Simulation summary

When Sc on Si's site in alpha-quartz SiO2 (P3221) (charge -1, atom: O with 1 Si at 1.58 Å and 1 Sc at 1.95 Å, 1.9 Å from the defect) is calculated with r2SCAN ΔSCF (remark: such values missed their lab check), the O 1s core-level shift (CLS) referenced to the ideal bulk crystal is -2.80 eV, the initial-state term of ΔE_B(O 1s) (defective minus perfect crystal) is -2.28 eV and the final-state term of the O 1s CLS (referenced to the defect-free bulk) is -0.52 eV. We ran HSE06 on r2SCAN geometries on an O atom (bonded to 2 In, 1 Ga and 1 Zn; 3.05 Å from the defect) at an O vacancy holding one H (charge -1; as H on metal; the missing O was bonded to 2 Ga and 1 Zn; nearest metals Ga at 1.4 Å, Ga at 1.4 Å, Zn at 1.9 Å, Ga at 3.8 Å and In at 3.8 Å) in low-density a-InGaZnO4 model with ρ = 5.24 g·cm⁻³ (remark: such values missed their lab check; a learned potential made the glass; metals trap two of the electrons, and in HSE06 such forms are almost never as stable as charge +1) and found that its C_Q(¹⁷O) is -2.77 MHz.